CuI, sheet, two layers, parallel, I over I; PBEsol+D3(BJ)+SOC; ionization potential 4.42 eV
MoTe₂, isolated sheet; rev-vdW-DF2; ionization potential 5.06 eV
CdBr2, sheet; PBE+D3; ionization potential 7.19 eV
WSeTe, sheet, two layers, turned 180°, Te over a hollow; LDA (remark: doubtful); ionization potential 5.53 eV